Computed values

## amorphous In-Ga oxide (In:Ga = 2:1), Ga atom (neighbours O at 1.84, 1.87, 1.89, 1.99 and 2.16 Å; nearest metal Ga at 2.86 Å), defect-free, quenched sample 6
r²SCAN results
remark: not checked against measurements; a learned potential made the glass
initial-state Ga 1s binding-energy shift (relative to its element's mean in the defect-free film): 0.04 eV